Crystal, Symmetry, Functional, Result
Sr₅CsN₁₀, P4/nmm, r2SCAN+rVV10, density 4.05 g/cm3; formation energy ΔEcp relative to the most competing phases 34 meV atom⁻¹; cohesive energy per atom 4.30 eV/atom; density of states at the Fermi energy 0.21 per eV per atom
Ag₆YF₁₂, R3̄, DFT (r2SCAN), density 5.52 g/cm3; formation energy ΔEcp relative to the most competing phases 48 meV atom⁻¹; cohesive energy per atom 3.58 eV/atom; density of states at the Fermi energy 0.28 per eV per atom
AgK₂SbTe₃, P2₁3, r2SCAN+rVV10, density 4.47 g/cm3; formation energy ΔEcp relative to the most competing phases 48 meV atom⁻¹; cohesive energy per atom 2.81 eV/atom
Mn₂MgO₃, P3̄m1, r2SCAN+U, density 4.84 g/cm3; formation energy ΔEcp relative to the most competing phases 16 meV atom⁻¹
FeTcTi₂, Fm3̄m, DFT (r2SCAN), density 7.43 g/cm3; formation energy ΔEcp relative to the most competing phases 6 meV atom⁻¹; cohesive energy per atom 5.45 eV/atom; density of states at the Fermi energy 0.47 per eV per atom
ordered Ga₀.₅Al₀.₅N, Pmc2₁, r2SCAN+rVV10, density 4.78 g/cm3; formation energy ΔEcp relative to the most competing phases 3 meV atom⁻¹; cohesive energy per atom 5.28 eV/atom
Ni₄CoY, Cmmm, DFT (r2SCAN), density 7.88 g/cm3; formation energy ΔEcp relative to the most competing phases 18 meV atom⁻¹; cohesive energy per atom 4.82 eV/atom; density of states at the Fermi energy 0.72 per eV per atom
Li₃NaCs₈Ge₁₂As₄, R3, DFT (r2SCAN), density 4.15 g/cm3; formation energy ΔEcp relative to the most competing phases 20 meV atom⁻¹; cohesive energy per atom 2.86 eV/atom
Zr₄Sc₈Cs₃O₈N₈, R3̄m, r2SCAN+rVV10, density 5.15 g/cm3; formation energy ΔEcp relative to the most competing phases 43 meV atom⁻¹; cohesive energy per atom 6.56 eV/atom; density of states at the Fermi energy 0.13 per eV per atom
ScAgS₂, Pnma, DFT (r2SCAN), density 4.51 g/cm3; formation energy ΔEcp relative to the most competing phases 16 meV atom⁻¹; cohesive energy per atom 4.61 eV/atom
IrNi₁₂LiO₁₄, R3̄, r2SCAN+U, density 7.24 g/cm3; formation energy ΔEcp relative to the most competing phases 54 meV atom⁻¹
Pt5Au4B, Cmcm, DFT (r2SCAN), density 19.16 g/cm3; formation energy ΔEcp relative to the most competing phases 66 meV atom⁻¹; cohesive energy per atom 4.87 eV/atom; density of states at the Fermi energy 0.41 per eV per atom
Hg₂V₂C, P3̄m1, DFT (r2SCAN), density 11.45 g/cm3; cohesive energy per atom 3.84 eV/atom; density of states at the Fermi energy 0.433 per eV per atom
Al₈GaIn₇As₁₆, P4̄, DFT (r2SCAN), density 4.73 g/cm3
spinel V₂GaO₄, -, DFT (r2SCAN), density 5.36 g/cm3; formation energy ΔEcp relative to the most competing phases -24 meV atom⁻¹; cohesive energy per atom 5.79 eV/atom; density of states at the Fermi energy 0.17 per eV per atom
CrV₈Ti₃B₄C₈, Amm2, DFT (r2SCAN), density 5.52 g/cm3; cohesive energy per atom 6.55 eV/atom; density of states at the Fermi energy 0.475 per eV per atom